Zr6SbN in R-3, no. 148
functional: DFT-r2SCAN
mean imaginary part of the interband dielectric function from 800 to 2500 nm: 37

Sc6ZnP2Se3 in C2/m, no. 12
functional: DFT-r2SCAN
mean imaginary part of the interband dielectric function from 800 to 2500 nm: 24

MgPd4Cu3 in P4/mmm
functional: DFT-r2SCAN
mean imaginary part of the interband dielectric function from 800 to 2500 nm: 22

Hf3Cu2Al4 in C2/m, no. 12
functional: DFT-r2SCAN
mean imaginary part of the interband dielectric function from 800 to 2500 nm: 27

Y3Ag2Sn4 in C2/m, no. 12
functional: DFT-r2SCAN
mean imaginary part of the interband dielectric function from 800 to 2500 nm: 25

La4ZnAl3 in P4/mmm, no. 123
functional: DFT-r2SCAN
mean imaginary part of the interband dielectric function from 800 to 2500 nm: 34

Au8ZnAl2 in C2/m, no. 12
functional: DFT-r2SCAN
mean imaginary part of the interband dielectric function from 800 to 2500 nm: 50

Mg2GaGe in Amm2, no. 38
functional: DFT-r2SCAN
mean imaginary part of the interband dielectric function from 800 to 2500 nm: 8.4

La2NiRhSn4 in Amm2, no. 38
functional: DFT-r2SCAN
mean imaginary part of the interband dielectric function from 800 to 2500 nm: 23

ScZr2C2 in Immm
functional: DFT-r2SCAN
mean imaginary part of the interband dielectric function from 800 to 2500 nm: 19

Sc2PdPt3Si4 in P-4m2, no. 115
functional: DFT-r2SCAN
mean imaginary part of the interband dielectric function from 800 to 2500 nm: 22

Sc2WIr5B2 in P4/mbm, no. 127
functional: DFT-r2SCAN
mean imaginary part of the interband dielectric function from 800 to 2500 nm: 18

Lu3Pd2Ga9 in Immm, no. 71
functional: DFT-r2SCAN
mean imaginary part of the interband dielectric function from 800 to 2500 nm: 39

NbRu6Ga5 in Cmmm, no. 65
functional: DFT-r2SCAN
mean imaginary part of the interband dielectric function from 800 to 2500 nm: 21

ordered Mg0.5Zn1.5Pd in C2/m, no. 12
functional: DFT-r2SCAN
mean imaginary part of the interband dielectric function from 800 to 2500 nm: 49

Sc5Pb3 in P6_3/mcm, no. 193
functional: DFT-r2SCAN
mean imaginary part of the interband dielectric function from 800 to 2500 nm: 21

Au8Al2Sn in C2/m, no. 12
functional: DFT-r2SCAN
mean imaginary part of the interband dielectric function from 800 to 2500 nm: 55

YZrB4 in P6/mmm, no. 191
functional: DFT-r2SCAN
mean imaginary part of the interband dielectric function from 800 to 2500 nm: 7.1

Ca5Ag2Si2 in Cmce
functional: DFT-r2SCAN
mean imaginary part of the interband dielectric function from 800 to 2500 nm: 23

Nb5SnGe2 in I4/mcm
functional: DFT-r2SCAN
mean imaginary part of the interband dielectric function from 800 to 2500 nm: 37

ZrTiZnIn in P4mm, no. 99
functional: DFT-r2SCAN
mean imaginary part of the interband dielectric function from 800 to 2500 nm: 34

LiCaSi2 in Pnma, no. 62
functional: DFT-r2SCAN
mean imaginary part of the interband dielectric function from 800 to 2500 nm: 12

Sr3NiC4 in C2/m
functional: DFT-r2SCAN
mean imaginary part of the interband dielectric function from 800 to 2500 nm: 10

Pt2PdIn in P2_1/m, no. 11
functional: DFT-r2SCAN
mean imaginary part of the interband dielectric function from 800 to 2500 nm: 44

LiSr2Pt2Al in Ibam, no. 72
functional: DFT-r2SCAN
mean imaginary part of the interband dielectric function from 800 to 2500 nm: 32

Ba2Cu3AgSb4 in P-4m2, no. 115
functional: r2SCAN+rVV10
mean imaginary part of the interband dielectric function from 800 to 2500 nm: 15

ScAgGa2 in Cmcm, no. 63
functional: DFT-r2SCAN
mean imaginary part of the interband dielectric function from 800 to 2500 nm: 31

V5RhIr4 in P4/mmm, no. 123
functional: DFT-r2SCAN
mean imaginary part of the interband dielectric function from 800 to 2500 nm: 27

BaIr2In2 in I4/mmm
functional: DFT-r2SCAN
mean imaginary part of the interband dielectric function from 800 to 2500 nm: 22

Mg2HfSn in P4/mmm, no. 123
functional: DFT-r2SCAN
mean imaginary part of the interband dielectric function from 800 to 2500 nm: 19

Y3IrAl3SnGe in P-6, no. 174
functional: DFT-r2SCAN
mean imaginary part of the interband dielectric function from 800 to 2500 nm: 11

SrPt5Si3 in Cmcm, no. 63
functional: DFT-r2SCAN
mean imaginary part of the interband dielectric function from 800 to 2500 nm: 28